Task: estimate the B2GP-PLYP-D3(BJ)//ωB97X-D3(BJ) result for the gas-phase dissociative electron attachment e⁻ + BH2(iPr) → BH2⁻ + iPr (remark: not checked against measurements; a ground state's spin is unsure).
Answer: thermochemical threshold energy at 0 K 3.92 eV

Task: estimate the ωB97M-V//ωB97X-D3(BJ) result for the gas-phase ion-pair formation e⁻ + SeH(tBu) → SeH⁻ + tBu⁺ + e⁻ (remark: not checked against measurements).
Answer: thermochemical threshold energy at 0 K 7.02 eV

Task: estimate the B2GP-PLYP-D3(BJ)//ωB97X-D3(BJ) result for the gas-phase dissociative electron attachment e⁻ + GaMe2(NH2) → GaMe(NH2) + CH3⁻ (remark: not checked against measurements).
Answer: thermochemical threshold energy at 0 K 3.28 eV

Q: What does PBE0-D3(BJ)//ωB97X-D3(BJ) give for the gas-phase ion-pair formation e⁻ + In(allyl)Me → In(allyl)⁺ + CH3⁻ + e⁻ (remark: not checked against measurements)?
A: The thermochemical threshold energy at 0 K is 7.73 eV.

Task: estimate the ωB97M-V//ωB97X-D3(BJ) result for the gas-phase dissociative electron attachment e⁻ + GaF2I → GaFI⁻ + F (remark: not checked against measurements).
Answer: thermochemical threshold energy at 0 K 1.92 eV

Q: What does r2SCAN-D4//ωB97X-D3(BJ) give for the gas-phase ion-pair dissociation e⁻ + FeI(CO)₂ → Fe(CO)₂⁺ + I⁻ + e⁻ (remark: not checked against measurements)?
A: The thermochemical threshold energy at 0 K is 6.82 eV.

Task: estimate the CCSD(T)//ωB97X-D3(BJ) result for the dissociative (e,2e) reaction of gas-phase MoH₂F₄ leading to neutral MoHF₄ and the H⁺ ion (remark: not checked against measurements).
Answer: thermochemical threshold energy at 0 K 15.19 eV

Task: estimate the r2SCAN-D4//ωB97X-D3(BJ) result for the gas-phase dissociative electron attachment e⁻ + Hf(NMe2)2(OH)2 → Hf(NMe2)(OH)2⁻ + NMe2 (remark: not checked against measurements).
Answer: thermochemical threshold energy at 0 K 3.44 eV

Q: What does r2SCAN-D4//ωB97X-D3(BJ) give for the gas-phase dissociative ionization e⁻ + Si(iBu)Cl2 → SiCl2 + iBu⁺ (rearranged) + 2 e⁻ (remark: not checked against measurements)?
A: The thermochemical threshold energy at 0 K is 8.50 eV.

Task: estimate the r2SCAN-D4//ωB97X-D3(BJ) result for the reaction CoFCl(g) + e⁻ → CoF⁻(g) + Cl(g) (remark: not checked against measurements).
Answer: thermochemical threshold energy at 0 K 2.79 eV

Q: What does ωB97M-V//ωB97X-D3(BJ) give for the gas-phase dissociative ionization e⁻ + Ge(SiMe3)Cl3 → GeCl3⁺ + SiMe3 + 2 e⁻ (remark: not checked against measurements)?
A: The thermochemical threshold energy at 0 K is 11.94 eV.

Task: estimate the ωB97M-V//ωB97X-D3(BJ) result for the gas-phase dissociative ionization e⁻ + SeH(SiMe3) → SeH⁺ + SiMe3 + 2 e⁻ (remark: not checked against measurements).
Answer: thermochemical threshold energy at 0 K 13.33 eV

Task: estimate the ωB97M-V//ωB97X-D3(BJ) result for the gas-phase dissociative electron attachment e⁻ + AlCl(OSiMe3) → Al(OSiMe3) + Cl⁻ (remark: not checked against measurements).
Answer: thermochemical threshold energy at 0 K -0.75 eV

Task: estimate the B2GP-PLYP-D3(BJ)//ωB97X-D3(BJ) result for dissociative electron capture by gaseous AsOCl₃ to give AsCl₃ + O⁻ (remark: not checked against measurements).
Answer: thermochemical threshold energy at 0 K 1.60 eV

Task: estimate the CCSD(T)//ωB97X-D3(BJ) result for the gas-phase dissociative ionization e⁻ + GeMe2Et → GeMe2⁺ + C2H5 + 2 e⁻ (remark: not checked against measurements).
Answer: thermochemical threshold energy at 0 K 9.88 eV

Q: What does ωB97M-V//ωB97X-D3(BJ) give for the gas-phase dissociative ionization e⁻ + SiF(NHMe) → Si(NHMe) + F⁺ + 2 e⁻ (remark: not checked against measurements)?
A: The thermochemical threshold energy at 0 K is 23.81 eV.

Task: estimate the B2GP-PLYP-D3(BJ)//ωB97X-D3(BJ) result for the gas-phase dissociative ionization e⁻ + SnMe3(dmp) → SnMe2(dmp) + CH3⁺ + 2 e⁻ (dmp: 3-dimethylaminopropyl) (remark: not checked against measurements).
Answer: thermochemical threshold energy at 0 K 12.62 eV

Task: estimate the B2GP-PLYP-D3(BJ)//ωB97X-D3(BJ) result for the gas-phase dissociative ionization e⁻ + Mg(OH)(OEt) → Mg(OEt)⁺ + OH + 2 e⁻ (remark: not checked against measurements).
Answer: thermochemical threshold energy at 0 K 11.91 eV

Q: What does PBE0-D3(BJ)//ωB97X-D3(BJ) give for the gas-phase ion-pair formation e⁻ + SiF3(OPh) → SiF2(OPh)⁺ + F⁻ + e⁻ (remark: not checked against measurements)?
A: The thermochemical threshold energy at 0 K is 11.48 eV.

Task: estimate the B2GP-PLYP-D3(BJ)//ωB97X-D3(BJ) result for the gas-phase dissociative ionization e⁻ + IrO2I → IrOI + O⁺ + 2 e⁻ (remark: not checked against measurements; includes a large, rough spin-orbit shift; a ground state's spin is unsure).
Answer: thermochemical threshold energy at 0 K 19.28 eV

Q: What does PBE0-D3(BJ)//ωB97X-D3(BJ) give for the gas-phase ion-pair dissociation e⁻ + LaCl₂I → LaCl₂⁺ + I⁻ + e⁻ (remark: not checked against measurements)?
A: The thermochemical threshold energy at 0 K is 6.81 eV.

Task: estimate the r2SCAN-D4//ωB97X-D3(BJ) result for the gas-phase dissociative ionization e⁻ + RuCp(allyl) → Ru(allyl)⁺ + Cp + 2 e⁻ (remark: not checked against measurements).
Answer: thermochemical threshold energy at 0 K 10.84 eV

Q: What does r2SCAN-D4//ωB97X-D3(BJ) give for dissociative electron attachment to gas-phase RuH(PF₃) forming PF₃⁻ and RuH (remark: not checked against measurements)?
A: The thermochemical threshold energy at 0 K is 2.43 eV.

Task: estimate the ωB97M-V//ωB97X-D3(BJ) result for the gas-phase ion-pair dissociation e⁻ + SnBrI → SnI⁺ + Br⁻ + e⁻ (remark: not checked against measurements).
Answer: thermochemical threshold energy at 0 K 6.98 eV

Q: What does PBE0-D3(BJ)//ωB97X-D3(BJ) give for the reaction Al(SiH₃)Cl₂(g) + e⁻ → Al(SiH₃)Cl⁻(g) + Cl(g) (remark: not checked against measurements)?
A: The thermochemical threshold energy at 0 K is 3.08 eV.

Q: What does PBE0-D3(BJ)//ωB97X-D3(BJ) give for the gas-phase dissociative ionization e⁻ + SiMe(OMe) → SiMe⁺ + OCH3 + 2 e⁻ (remark: not checked against measurements)?
A: The thermochemical threshold energy at 0 K is 11.57 eV.

Task: estimate the ωB97M-V//ωB97X-D3(BJ) result for the gas-phase dissociative ionization e⁻ + Mo(EtCp)(CO) → Mo(EtCp)⁺ (rearranged) + CO + 2 e⁻ (remark: not checked against measurements; far from the other functionals).
Answer: thermochemical threshold energy at 0 K 7.65 eV

Task: estimate the PBE0-D3(BJ)//ωB97X-D3(BJ) result for the gas-phase dissociative ionization e⁻ + MoF5(SMe) → MoF5 + SMe⁺ + 2 e⁻ (remark: not checked against measurements).
Answer: thermochemical threshold energy at 0 K 10.44 eV

Q: What does PBE0-D3(BJ)//ωB97X-D3(BJ) give for the gas-phase ion-pair dissociation e⁻ + IrO₂Cl → IrO₂⁺ + Cl⁻ + e⁻ (remark: not checked against measurements)?
A: The thermochemical threshold energy at 0 K is 10.53 eV.

Task: estimate the CCSD(T)//ωB97X-D3(BJ) result for the reaction PtCl₂(g) + e⁻ → PtCl⁻(g) + Cl(g) (remark: not checked against measurements).
Answer: thermochemical threshold energy at 0 K 1.14 eV

Task: estimate the B2GP-PLYP-D3(BJ)//ωB97X-D3(BJ) result for the dissociative (e,2e) reaction of gas-phase ZrCl(NH₂)₃ leading to neutral Zr(NH₂)₃ and the Cl⁺ ion (remark: not checked against measurements).
Answer: thermochemical threshold energy at 0 K 18.16 eV

Task: estimate the r2SCAN-D4//ωB97X-D3(BJ) result for the dissociative (e,2e) reaction of gas-phase TaO₂H leading to neutral TaO₂ and the H⁺ ion (remark: not checked against measurements).
Answer: thermochemical threshold energy at 0 K 16.55 eV